Simulation summary

A sheet of TiSSe was studied in PBEsol, where its work function equals 5.53 eV.

A 2D form of niobium diselenide (NbSe₂) was studied in PBE, where its work function equals 5.54 eV.

Within HSE06, a 2D form of CoPd₅Br₂ (in the unit cell of CoPd₅I₂) (remark: doubtful: this k-mesh is coarse for a metal) is found to have a work function of 5.46 eV.

A 2D form of iron(II) sulfide (FeS) (in the unit cell of FeSe) was studied in MS2 (remark: doubtful), where its work function equals 4.92 eV.

Within PBE, a 2D form of Mo₃SnTe₈ (remark: doubtful) is found to have a work function of 4.53 eV.

A 2D form of carbon (C) (in-plane strain: +2.4%, biaxial) was studied in HSE06 (remark: doubtful), where its work function equals 4.50 eV.

A sheet of Ge4S5Se3 was studied in PBEsol (remark: doubtful), where its work function equals 5.62 eV.

Within r2SCAN, a 2D form of nickel selenide (NiSe) (in-plane strain: +2%, biaxial) is found to have a work function of 4.78 eV.

A 2D form of MgGeSe₃ (in the unit cell of CdGeSe₃) was studied in LDA (remark: doubtful), where its work function equals 6.70 eV.

A sheet of LaCBr (on the lattice of YCBr) was studied in PBE, where its work function equals 4.90 eV.

Within PBE, a 2D form of HfSnS₂Se₂ (+3% in-plane uniaxial strain perpendicular to the shortest lattice vector) (remark: doubtful) is found to have a work function of 5.80 eV.

A 2D form of CrNbS₄ was studied in PBE, where its work function equals 5.78 eV.